DFT results

Ta₄Nb₄SiCN₄ [C222, no. 21], under biaxial strain of -4.5% in the (001) plane
functional: GGA-PBEsol
density of states within about 0.4 eV of the Fermi level: 0.391 states/eV per atom
energy relative to the unstrained cell: 89.36 meV/atom
mean in-plane stress, positive in tension: -26.68 GPa

cubic dititanium carbide
functional: DFT-LDA
density of states within about 0.4 eV of the Fermi level: 0.545 states/eV per atom

Nb₃Te₄ [P6₃/m, no. 176], under biaxial strain of +1% in the (0001) plane
functional: GGA-PBEsol
density of states within about 0.4 eV of the Fermi level: 0.431 states/eV per atom

Rh₃Se₈ [R3̄, no. 148]
functional: GGA-PBE
density of states within about 0.4 eV of the Fermi level: 0.287 states/eV per atom